Calculations on an O atom (bonded to 3 Ga; 2.68 Å from the defect) at an O vacancy holding one H (charge -1; as H on metal; the missing O was bonded to 1 In, 2 Ga and 1 Zn; nearest metals Zn at 1.8 Å, Ga at 2.2 Å, Ga at 2.4 Å, In at 2.5 Å and Ga at 2.9 Å) in a-InGaZnO4 with r²SCAN (remark: such values missed their lab check; a learned potential made the glass; it may ionize in a larger cell; metals trap two of the electrons, and in HSE06 such forms are almost never as stable as charge +1; includes a lasting rearrangement of the glass) yield a ¹⁷O NMR quadrupolar coupling parameter C_Q of 5.68 MHz and an asymmetry parameter η of the electric field gradient tensor of 0.36.